Calculated properties

hexagonal gallium(III) nitride, manganese-on-gallium substitution paired with a cadmium-on-gallium substitution, charge -1, spin 2, about Cs symmetry, nucleus: Ga with 4 N at 1.91 to 1.95 Å, 3.21 Å from the atom with the most spin, mean of 2 alike / r2SCAN on HSE06 geometries / e²qQ/h for ⁶⁹Ga -11.2 MHz / spin-up minus spin-down electron count in the atom's Voronoi cell 0.008 electrons